RuAl (CsCl-type) Σ7(321)[-111] STGB with Co substituted for Ru, segregant areal density 3.0 nm^-2
functional: LDA
remark: the functionals differ on the solute's moment
magnetic moment of the Co solute: 0.00 μB